{"compound": "calcium orthovanadate", "space_group": "C2/m", "system": "Pd_Ca center (site 1 of 2), 1 in every 12 substituted", "method": "r2SCAN+rVV10", "total spin moment per cell [Bohr magnetons]": 2, "highest spin moment of any atom [Bohr magnetons]": 1.366}
{"compound": "InCu2O4", "space_group": "I4_1/a", "system": "He_i^× center, 28 atoms per supercell", "method": "r2SCAN+rVV10", "remark": "doubtful: the smearing may have much effect on the result", "total spin moment per cell [Bohr magnetons]": 3.967}
{"compound": "Zr2TiSiO8", "space_group": "Cmm2", "system": "neutral Ti vacancy, 48-atom cell", "method": "r2SCAN+D3(BJ)", "total spin moment per cell [Bohr magnetons]": 4, "highest spin moment of any atom [Bohr magnetons]": 0.678}
{"compound": "Hf2GeSiO8", "space_group": "C2", "system": "La_Hf center (site 1 of 2), 1 in every 4 substituted", "method": "DFT (PBEsol)", "remark": "doubtful: it relaxed to a cell whose proportions differ from the given one's by over 8%", "total spin moment per cell [Bohr magnetons]": 0.998, "highest spin moment of any atom [Bohr magnetons]": 0.122}
{"compound": "IrS2O8", "space_group": "C2/m", "system": "Cl_O center (site 1 of 3), 1 in every 24 substituted", "method": "rVV10", "total spin moment per cell [Bohr magnetons]": 2, "highest spin moment of any atom [Bohr magnetons]": 0.434}
{"compound": "Mn4NbZr", "space_group": "F-43m", "system": "Pb_Nb center, 1 in every 4 substituted", "method": "r2SCAN meta-GGA", "remark": "doubtful", "total spin moment per cell [Bohr magnetons]": 44.93}
{"compound": "Al4InAsSb4", "space_group": "R3m", "system": "v_Sb^× center (site 2 of 4), 70 atoms per supercell", "method": "DFT (PBEsol)", "remark": "doubtful", "total spin moment per cell [Bohr magnetons]": 0.427, "highest spin moment of any atom [Bohr magnetons]": 0.043}
{"compound": "anatase titania", "system": "P_O center, 1 in every 20 substituted", "method": "r2SCAN+rVV10", "total spin moment per cell [Bohr magnetons]": 1, "highest spin moment of any atom [Bohr magnetons]": 0.445}
{"compound": "SrFeO6I", "space_group": "P312", "system": "Te substituting for I, 1 in 6", "method": "HISS", "remark": "not the ground state", "total spin moment per cell [Bohr magnetons]": 29, "highest spin moment of any atom [Bohr magnetons]": 4.238}
{"compound": "gamma-TaNO", "system": "Pb_Ta center (next to 4 N and 2 O), 1 in every 16 substituted", "method": "optPBE-vdW", "total spin moment per cell [Bohr magnetons]": 1.001, "highest spin moment of any atom [Bohr magnetons]": 0.421}
{"compound": "Sr2CN2F2", "space_group": "P-3m1", "system": "S_F center, 1 in every 8 substituted", "method": "HLE17", "total spin moment per cell [Bohr magnetons]": 1.016, "highest spin moment of any atom [Bohr magnetons]": 0.394}
{"compound": "Pb8S7Se", "space_group": "Cmmm", "system": "neutral Pb-on-S antisite (site 1 of 3), 32-atom cell", "method": "HSE06 hybrid DFT", "remark": "doubtful", "total spin moment per cell [Bohr magnetons]": 0.500, "highest spin moment of any atom [Bohr magnetons]": 0.106}
{"compound": "stannite-type SnHgCu2Te4", "system": "Cr_Sn center, 1 in every 4 substituted", "method": "DFT (PBEsol)", "total spin moment per cell [Bohr magnetons]": 2.067, "highest spin moment of any atom [Bohr magnetons]": 2.768}
{"compound": "TiLi2Cs2O4", "space_group": "P-1", "system": "v_Li^× center (4-fold site), 36 atoms per supercell", "method": "r2SCAN+D3(BJ)-ATM", "total spin moment per cell [Bohr magnetons]": 1, "highest spin moment of any atom [Bohr magnetons]": 0.214}
{"compound": "chalcopyrite AIS", "space_group": "I-42d", "system": "Nb_In center, 1 in every 10 substituted", "method": "SCAN", "total spin moment per cell [Bohr magnetons]": 1.926, "highest spin moment of any atom [Bohr magnetons]": 1.259}
{"compound": "Ge7Si", "space_group": "Pm", "system": "v_Ge^× center (site 2 of 7), 32 atoms per supercell", "method": "r2SCAN meta-GGA", "remark": "doubtful: the moment doesn't fit the electron count, so bands are partly filled on this k-mesh", "total spin moment per cell [Bohr magnetons]": 0.518, "highest spin moment of any atom [Bohr magnetons]": 0.205}